Computed values

Calculations on As4GeS8 (space group F-43m) (at 4.5 GPa) with HSE06 hybrid DFT (remark: doubtful: two programs disagree under PBEsol) yield a calculated bandgap energy of 1.50 eV.

Calculations on A15 V3Ge (space group No. 223) with DFT (PBEsol) (remark: without LO-TO splitting) yield a highest optical phonon frequency at Γ of 279 cm-1.

With HSE06 hybrid DFT, we obtain for Cs4Li3AgTi2Te8 (space group C2) (-2% biaxial strain in the (001) plane) a calculated minimum direct band gap of 2.216 eV.

With PET-MAD-S 1.6 (machine-learned potential), we obtain for ZnCdO2 (space group No. 141) (at 10 GPa) a volume of 10.8 Å³/atom.